Simulation summary

- LiCa2CuP2 (Pnma): r²SCAN crystal density 3.13 g/cm3, signed distance to the hull of all other phases (positive above) 34 meV per atom, cohesive energy 3.80 eV atom⁻¹
- ThAgTl (P6_3mc): anisotropic Eliashberg theory in PBEsol superconducting transition temperature from anisotropic Eliashberg theory 0.0 K
- Ba5Sb2Te5F6 (Cm): rev-vdW-DF2 computed band gap E_g 0.25 eV
- LuOI (P4/nmm): r2SCAN+rVV10 min. optical phonon freq. (Γ point) 53 cm⁻¹, highest optical phonon frequency for q → 0 including the nonanalytic term 567 cm⁻¹, minimum principal static dielectric constant ε_s,min 5.78
- TiGe2TeF6 (Amm2): HSE06 computed smallest direct gap 1.64 eV
- YBi2O4Br (P4/mmm): r²SCAN ΔE_f -2.17 eV atom⁻¹
- HfSiS (P4/nmm): r²SCAN lowest principal resistivity ρ_min at 300 K (phonon scattering only) 12.13 micro-ohm cm, resistivity anisotropy ρ_max/ρ_min 6.67, ρ_ph(77 K) from Ziman's formula with r2SCAN 1.62 micro-ohm cm, temperature coefficient of the phonon-limited resistivity at 300 K in r2SCAN 0.41 % per K, r2SCAN Drude scattering time τ at 300 K 37.3 fs, ħω_p (r²SCAN) 2.78 eV
- huntite-type TmAl3(BO3)4: r²SCAN (remark: 4f moments left out) net magnetic moment μ 0.00 μB per atom
- Lu2TaAlC2 (P6_3/mmc): r2SCAN, for the best-conducting or the mean polarisation (remark: above a zero of ε1 at 2.72 eV that is too damped to count) energy of the first plasmon for the polarisation of highest conductivity or averaged over polarisations 17.45 eV
- Pb(OH)I (Pnma): r2SCAN+rVV10 m_h* along the heaviest direction 2.56 m_0, energy separation between the highest and second-highest valence bands at the VBM k-point 0.29 eV, smallest splitting between the lowest and next conduction bands near the conduction band minimum 0.00 eV, minimum VB1–VB2 splitting over states near the VBM 0.00 eV
- NaSi2BO6 (P4_3): r²SCAN net magnetic moment μ 0.00 μB per atom
- KAu(IO3)4 (C2): r²SCAN mean atomic volume 16.3 Å3/atom